compound  space group  case  theory  remark  result
monoclinic GaScY₂N₄  C2/m  in the unit cell of Y₂ScInN₄  PBEsol  without LO-TO splitting  highest phonon wavenumber at q = 0 (without LO–TO splitting) 555 cm⁻¹
tetragonal CoLi₅SeO₂  P4/mmm  -  PBEsol  doubtful  hole eff. mass (directional harmonic avg.) 3.163 mₑ
orthorhombic Sc₂AsSbO₈  Cmmm  -  HSE06  -  calculated electronic band gap 3.0 eV
orthorhombic AgC₂N₃  Cmcm  -  LAK  -  CBM effective mass 0.45 mₑ
AuPTe  Cm  +1.2% uniaxial strain along [010]  PBEsol  -  strain energy Es 1.189 meV/atom; uniaxial stress (tension positive) 1.402 GPa
orthorhombic Pd₃Cu₅Co  Imm2  at p = 20 GPa  PBEsol  -  longest center-to-vertex distance in the Pd coordination polyhedron 2.612 Å; relative volume variation -8.477 %
tetragonal PtRu₂Zr₃  P4/mmm  +3% equibiaxial strain in (001), other strain components zero  r2SCAN  -  ⟨dNN⟩ 2.893 Å; shortest bond length from Pt to its first coordination sphere 2.940 Å; longest center-to-vertex distance in the Pt coordination polyhedron 3.388 Å
orthorhombic In₃BP₄  Imm2  -  v2-sregTM  -  DOS near EF (about ±0.2 eV) 0.057 states/eV per atom